Q: What does r²SCAN+rVV10 give for a Si atom (in C3H9Si; bonded to 3 C, and to O of the surface) of reacted SiMe3Cl (split into C3H9Si (on O) and Cl (on Al)) on bare amorphous Al$_{2}$O$_{3}$ substrate (coverage 0.90 per nm²) (remark: one small patch, and a learned potential made the glass; other products may be lower)?
A: The r(Si-C) is 1.86 Å, the bond length between adsorbate Si and surface O is 1.72 Å and the vertical distance above the highest heavy atom of the adsorbate-free surface is 1.6 Å.